{"compound": "PdNi2Co4Fe", "space_group": "Pm, No. 6", "method": "PET-OMat-S (machine-learned potential)", "ΔH_mix relative to FeCo4Pd3 (Pm) and FeCo4Ni3 (Pm) [meV per atom]": 10.59}